Calculated properties

When the (130) facet of Lu$_{3}$SiSe$_{2}$ (space group Immm) is calculated with r2SCAN, the electron work function is 3.07 eV. When Th2CH2 (space group P-3m1) is calculated with r2SCAN+D4, the bulk modulus B is 119 GPa. We ran r2SCAN on barium copper scandium sulfide (BaCuScS$_{3}$) (space group Cmcm) and found that its net magnetization is 0.00 Bohr magnetons per atom. We ran r2SCAN+rVV10 on calcium yttrium bismuth telluride (CaY$_{2}$BiTe$_{2}$) (space group Immm) and found that its rigidity modulus is 33.3 GPa and its Young's modulus (Y) is 83.1 GPa. When K2NiF6 (space group Fm-3m) is calculated with HSE06, the computed minimum direct band gap is 4.57 eV. We ran r2SCAN+rVV10 on the (210) facet of magnesium cadmium selenide (MgCd$_{3}$Se$_{4}$) (space group P$\bar{4}$3m) and found that its E$_{surf}$ is 0.61 J m-2. We ran HSE06+D3 on Li2Te (space group P63/mmc) and found that its computed E$_{gap}$ is 2.50 eV. We ran isotropic Eliashberg theory in r2SCAN on intermetallic Zr$_{8}$Tc (space group R$\bar{3}$) (spin-orbit: if heavy) and found that its T$_{c}$ (isotropic Migdal–Eliashberg) is 10.9 K. When La$_{3}$Ti$_{2}$Ge$_{4}$N$_{11}$ (space group P4$_{2}$bc) is calculated with TASK, the computed E$_{g}$^dir − E$_{g}$ (TASK) is 0.00 eV. When Bi$_{2}$OS$_{2}$ (space group P4/nmm) is calculated with r2SCAN, the net magnetization is 0.00 Bohr magnetons per atom. We ran r2SCAN's bands fitted to HSE06's (with spin-orbit coupling) on HgCd$_{2}$SeS$_{2}$ (space group Cmc2$_{1}$) and found that its E$_{g}$ of the adopted band structure in HSE06 with spin-orbit interaction is 1.34 eV. We ran AMSET without the carriers' screening of phonons (r2SCAN's bands fitted to HSE06's, with spin-orbit coupling) on AuS (space group P21/c) (temperature: 600, bands: hse06, carriers: holes, doping: 19) and found that its S (AMSET, p = 10¹⁹ cm⁻³, T = 600 K) is 457 μV/K. When dehydroxylated pyrophyllite (Al$_{2}$Si$_{4}$O$_{11}$) is calculated with r2SCAN+D4, the max. principal κ$_{L}$ (300 K, BTE, r2SCAN) is 12.63 W/m-K. When the (103) facet of Rb$_{2}$Zn$_{2}$Sb$_{2}$I (space group I4/mmm) is calculated with r2SCAN (remark: perhaps lowered by a distortion), the E$_{surf}$ is 0.31 J m-2. We ran PBEsol on hafnium zirconium tungsten carbide (HfZrWC$_{3}$) (space group P3m1) and found that its volume is 11.6 Å³/atom. We ran r2SCAN with independent particles and HSE06's gap, at 589 nm on Cd2TiNbO6 (space group R-3) and found that its birefringence Δn at 589 nm for a photon energy below the direct gap is 0.008 and its refractive index at 589 nm (for photon energies below the direct gap) is 2.25.